Computed values

Q: What does DFT (r2SCAN) give for Pd8Si2P (space group C2/m)?
A: The plasma energy is 4.46 eV, the Fermi velocity v_F (rms) is 6.15 ×10⁵ m/s, the bulk resistivity × electron mean free path is 16.1 ×10⁻¹⁶ Ω m², the plasma frequency along the direction where it is lowest is 3.29 eV, the ħω_p (max) is 5.41 eV and the resistivity scaling figure of merit ρλ for the best axis is 12.0 ×10⁻¹⁶ Ω m².

Task: estimate the DFT (r2SCAN) result for Ca2RhGa (space group P2_1/m).
Answer: plasma energy 3.53 eV, Fermi velocity v_F (rms) 4.90 ×10⁵ m/s, bulk resistivity × electron mean free path 21.3 ×10⁻¹⁶ Ω m², plasma frequency along the direction where it is lowest 2.04 eV, ħω_p (max) 4.53 eV and resistivity scaling figure of merit ρλ for the best axis 13.4 ×10⁻¹⁶ Ω m²